DFT (LDA) run on Mg₄TaVAs₆ (Cm) (remark: doubtful: the gap is so narrow that the bands may be inverted) finished: CBM effective mass = 0.78 m_e
hybrid DFT (HSE06) run on PbO₂ (lead dioxide) (Pnma) finished: ΔH_f = -0.66 eV atom⁻¹; vs measured: PbO2 (tetragonal, P42/mnm): formation enthalpy = -277.4 kJ/mol, or -0.9584 eV/atom (298 K)
WC run on MgGeP₂ (magnesium germanium phosphide) (I4̄2d) (remark: doubtful: it includes the strain energy of another functional's geometry) finished: ΔH_f = -0.31 eV atom⁻¹
SevenNet-l3i5 (machine-learned potential) run on MgLa₂ (Cmcm), under biaxial strain of -1% in the (001) plane finished: elastic strain energy = 1.109 meV atom⁻¹, half-trace of the in-plane stress tensor (compression negative) = -0.540 GPa
r2SCAN+rVV10 run on Lu₂ScCo₃C₆ (C2) finished: atomic volume = 10.9 Å³ per atom
PET-MAD-S 1.6 (machine-learned potential) run on Ba2LiCu (P4/mmm) finished: Hill shear modulus = 8.31 GPa, Young's modulus E in the Hill approximation = 21.25 GPa, elastic stiffness constant C11 = 30.90 GPa, elastic stiffness constant C12 = 5.78 GPa, elastic stiffness constant C13 = 11.71 GPa, elastic stiffness constant C33 = 23.22 GPa
MACE-MPA-0 (machine-learned potential) run on HgZn3S2Se2 (Cmm2) finished: bulk modulus K = 57 GPa
PET-MAD-S 1.6+D3(BJ) (machine-learned potential) run on KBeSb (P-6m2) finished: ΔH_f = -0.35 eV atom⁻¹